Simulation summary

Formula; System; Theory; Remark; Result
polar Pca2₁ phase of HfO2 with 3.12 cat.% Sc and 3.12 cat.% Ta; 0 GPa, one Hf30ScTaO64 quasirandom supercell, spatially uniform +P to −P switching, cross-plane oxygen motion through Pbcm; LDA; "the same calculation in r2SCAN+rVV10 missed its lab check; real films switch at far lower fields"; "E_c,int from the path's maximum slope, forward direction 18.3 MV/cm; intrinsic coercive field from max. dE/dP along the path, backward switching 18.3 MV/cm"
Cu2O(100) with 5.6 bridging OH per nm² (a model of copper's native oxide); reaction O-H* + MoOF4 → O-MoF4(OH)*, 1.43 nm² cell, gas at 10 Pa; transition-state theory on HSE06-D3(BJ)//r2SCAN+rVV10; "r2SCAN+rVV10 missed its lab check on sticking probabilities; an electron probably moves on adsorption; its electronic state is in doubt; with estimated vibrations"; base-10 logarithm of the unimolecular rate constant from the adsorbed state in s⁻¹ at 250 °C 0.8
a free-standing (011) film of 8 cation layers cut from polar orthorhombic (Pca21) HfO2; polar axis c, with 1 HCl taken up on each face per 37 Å² cell; r2SCAN on r2SCAN+rVV10 geometries; "not checked against measurements; includes the effect of the field from its faces' net charge; it may have no barrier to the lower form; only metastable"; "slab energy in excess of the bulk crystal and free HCl at 0 K, divided by the total area of both surfaces 0.860 J/m2; E_form from bulk monoclinic P21/c and free molecular HCl at 0 K 311.0 meV per cation"
β-Si3N4 (0001) facet functionalized with NH2 at 6.0/nm² and NH at 6.0/nm²; B atom (bonded to 3 Cl, and to N of the surface) of intact adsorbed BCl3, adsorbed at a surface density of 0.67 × 10¹⁴ per cm²; r2SCAN+rVV10; -; "minimum B–Cl bond length 1.85 Å; largest bond length d(B–Cl) 1.86 Å; interatomic distance of the B-N bond (adsorbate to substrate) 1.57 Å; vertical offset Δz from the highest non-H atom of the pre-adsorption surface 1.5 Å"
gas-phase dissociation HfEtCl2⁻ → HfEtCl + Cl⁻; -; ωB97M-V//ωB97X-D3(BJ); "not checked against measurements; the spin-orbit correction may lower a closed shell slightly too much"; fragmentation energy at 0 K 2.60 eV
amorphous Ga-Zn oxide (Ga:Zn = 2:1); "Ga atom (neighbours O at 1.80, 1.90 and 1.95 Å; nearest metal Ga at 2.87 Å; 4.85 Å from the defect) with the most spin in its sphere at an O vacancy holding one H (charge 0; as H on metal; the missing O was bonded to 2 Ga and 1 Zn; nearest metals Zn at 1.6 Å, Ga at 1.9 Å, Ga at 2.2 Å, Zn at 3.3 Å and Zn at 3.6 Å)"; LAK on r2SCAN geometries; "a learned potential made the glass; this form is never the stable one in HSE06"; "s contribution to the local spin moment in the PAW sphere 0.072 electrons; p-projected spin density integrated over the atomic PAW sphere 0.091 electrons; d-orbital spin population in the atom's PAW sphere 0.015 electrons"
SiCl4 on amorphous SiO2 bearing 2.1 nm⁻² –OSi(CH3)3 and 2.1 nm⁻² OH; adsorbed without dissociation, 0.69/nm²; RPBE-D3//r2SCAN+rVV10; "not checked against measurements; one small patch, and a learned potential made the glass"; adsorption energy (negative if bound) -0.38 eV
gas-phase insertion Co(tmeda)Cl2 + SiH2 → Co(SiH2Cl)(tmeda)Cl; tmeda: tetramethylethylenediamine; r2SCAN-D4//ωB97X-D3(BJ); the same calculation in ωB97M-V missed its lab check on transition metals' reaction enthalpies; ΔH_r(T = 298 K) -218.7 kJ/mol